Computed values

Crystal; Space group; Functional; Remark; Net magnetic moment [μB per atom]; experimental value
Ce2O3; P-3m1; B3LYP; in its own antiferromagnetic order; 0.00; -
CuAl2-type FeGe₂; -; r2SCAN; in its own antiferromagnetic order; 0.00; -
full-Heusler Ni₂TiSn; -; revPBE; -; 0.00; -
α-Sm; R3̄m; optB86b-vdW; 4f moments left out; 0.00; -
ilmenite FeTiO₃; -; r²SCAN+D4; -; 0.80; -
type-a KCuF₃; -; revTPSS; in its own antiferromagnetic order; 0.00; -
PrRu4P12; Im-3; HSE06+D3; 4f moments left out; 0.00; -
W5Si3-type V₅Si₃; -; PBEsol; -; 0.00; -
Cr; Im3̄m; PBE+D3; in its own antiferromagnetic order; 0.00; -
C14 TiMn₂; -; r²SCANh; in its own antiferromagnetic order; 0.00; -
layered perovskite Sr2RuO4; I4/mmm; BLYP; in its own antiferromagnetic order; 0.00; -
Fe1 K1 O2; Pbca; optB86b-vdW; in its own antiferromagnetic order; 0.00; -
CuCrO2; R-3m; LAK; -; 0.75; -
Fe3 Si1; Fm3̄m; rev-vdW-DF2; -; 1.23; saturation moment per atom 1.21 μB (D0_3 (AlFe3 type), 6.5 K)
La3S4; I-43d; BLYP; -; 0.00; -
B2 Co3 Lu1; P6/mmm; AM05; -; 0.00; -